{"formula": "In-Zn-O in the amorphous phase (In:Zn at. ratio 1:5)", "case": "O atom (bonded to 4 Zn; 2.60 Å from the defect) at interstitial H (charge -1; as H on metal; nearest metals Zn at 1.7 Å, Zn at 1.7 Å, Zn at 1.7 Å, Zn at 3.3 Å and Zn at 3.4 Å)", "xc": "HSE06 on r²SCAN geometries", "remark": "such values missed their lab check; a learned potential made the glass; usually not the lowest form at this charge", "quadrupole coupling C_Q of ¹⁷O [MHz]": 2.73}